## InP, P self-interstitial, charge -1, C2 symmetry, local vibrational mode: the highest of 4 found about its light atoms, mainly a stretch of P-P
r2SCAN meta-GGA results
remark: may depend on the cell's size and k-points
share of the mode's kinetic energy (on the defect's P): 0.49
share of the mode's kinetic energy (on a P 2.17 Å from the defect's P): 0.48
angle of the motion from a ⟨110⟩ direction (for the defect's P): 20 degrees

## ferroelectric orthorhombic HfO2, complex formed by Hf-site Si and O-site C, charge +4, at a 4-fold site of O, C1 symmetry, local vibrational mode: the 4th highest of 5
r2SCAN meta-GGA results
share of the mode's kinetic energy (on the defect's Si): 0.24
share of the mode's kinetic energy (on an O 1.28 Å from the defect's C, the higher in share of 2 such): 0.21
share of the mode's kinetic energy (on an O 1.28 Å from the defect's C, the lower in share of 2 such): 0.19
share of the mode's kinetic energy (on an O 1.68 Å from the defect's Si): 0.12
share of the mode's kinetic energy (on an O 1.66 Å from the defect's Si): 0.12
share of the mode's kinetic energy (on the defect's C): 0.07

## 3C-SiC (#216), complex formed by Si-site B and Si-site B, 3C polytype, charge -1, Cs symmetry, local vibrational mode: the 3rd highest of 4, mostly of atoms other than the defect's B and B, in a phonon gap
r2SCAN meta-GGA results
share of the mode's kinetic energy (on a C 1.76 Å from the defect's B, the higher in share of 2 such): 0.28
share of the mode's kinetic energy (on a C 1.76 Å from the defect's B, the lower in share of 2 such): 0.21
share of the mode's kinetic energy (on the defect's B with the longer distance to its nearest C): 0.06
share of the mode's kinetic energy (on a C 1.81 Å from the defect's B): 0.06
share of the mode's kinetic energy (on a C 1.67 Å from the defect's B): 0.03
share of the mode's kinetic energy (on a C 1.66 Å from the defect's B, the higher in share of 2 such): 0.03

## GaAs, complex formed by an As monovacancy and Ga-site Be, charge +2, C3v symmetry, local vibrational mode: the highest of 2, 2-fold degenerate
r2SCAN meta-GGA results
share of the mode's kinetic energy (on the defect's Be): 0.93
share of the mode's kinetic energy (on an As 2.21 Å from the defect's Be, the highest in share of 3 such): 0.02
share of the mode's kinetic energy (on an As 2.21 Å from the defect's Be, the 2nd highest in share of 3 such): 0.02
share of the mode's kinetic energy (on an As 2.21 Å from the defect's Be, the 3rd highest in share of 3 such): 0.02

## zircon (ZrSiO4), Si-site P, charge +1, D2d symmetry, local vibrational mode: the only one
r2SCAN meta-GGA results
remark: may lie within the host's longitudinal optical band
share of the mode's kinetic energy (on the defect's P): 0.30
share of the mode's kinetic energy (on an O 1.54 Å from the defect's P, the highest in share of 4 such): 0.11
share of the mode's kinetic energy (on an O 1.54 Å from the defect's P, the 2nd highest in share of 4 such): 0.11
share of the mode's kinetic energy (on an O 1.54 Å from the defect's P, the 3rd highest in share of 4 such): 0.11
share of the mode's kinetic energy (on an O 1.54 Å from the defect's P, the 4th highest in share of 4 such): 0.11
angle of the motion from the c axis (for the defect's P): 0 degrees

## GaN, complex formed by Ga-site Be and N-site As, charge +1, Cs symmetry, local vibrational mode: the 7th highest of 7, in a phonon gap
r2SCAN meta-GGA results
remark: the structure may be metastable in r2SCAN; the structure changed as it relaxed
share of the mode's kinetic energy (on an N 1.71 Å from the defect's Be): 0.31
share of the mode's kinetic energy (on the defect's Be): 0.13
share of the mode's kinetic energy (on an As 2.31 Å from the defect's Be): 0.10
share of the mode's kinetic energy (on an N 1.70 Å from the defect's Be, the higher in share of 2 such): 0.08
share of the mode's kinetic energy (on a nearby Ga): 0.07
share of the mode's kinetic energy (on an N 1.70 Å from the defect's Be, the lower in share of 2 such): 0.04

## c-In2O3, complex formed by In-site Si and In-site Al, charge +1, C1 symmetry, local vibrational mode: the 4th highest of 8 found about its light atoms, mainly a stretch of O-Si
r2SCAN meta-GGA results
remark: the structure may be metastable in r2SCAN; the defect has a further local mode, which wasn't calculated
share of the mode's kinetic energy (on an O 1.70 Å from the defect's Si): 0.41
share of the mode's kinetic energy (on the defect's Si): 0.21
share of the mode's kinetic energy (on an O 1.67 Å from the defect's Si): 0.16
share of the mode's kinetic energy (on an O 1.84 Å from the defect's Al): 0.09
share of the mode's kinetic energy (on an O 1.69 Å from the defect's Si): 0.02
angle of the motion from a ⟨100⟩ direction (for the defect's Si): 27 degrees

## ZnO, complex formed by O-site N and Zn-site Ag, charge +2, C1 but nearly Cs symmetry, local vibrational mode: the only one, mainly a stretch of O-N
r2SCAN meta-GGA results
share of the mode's kinetic energy (on the defect's N): 0.54
share of the mode's kinetic energy (on an O 1.27 Å from the defect's N): 0.46
angle of the motion from the c axis (for the defect's N): 68 degrees